Computed values

a collision-limit estimate on ωB97M-V//PBE0-D3(BJ) with Lindemann falloff predicts that the gas-phase reaction Ru(CH3)Cp(CO)2 → RuCp(CO)2 + CH3 (remark: not checked against measurements) has a lg(k_upper / s⁻¹) at 300 °C, 100 Pa of N₂ of -2.4.
DFT (r2SCAN) predicts that the Ni adatom on Ni/Si-terminated fluorite NiSi2(110) (ideal bulk-truncated surface) (remark: this method missed its lab check on pure metals' adatoms; which defect holds an off-stoichiometry is unsure; a lower path may exist; this ideal face wouldn't be stable in equilibrium) has an E_f + Em, diffusion ⊥ [1̄10], stoichiometric, 300 °C of 3.04 eV.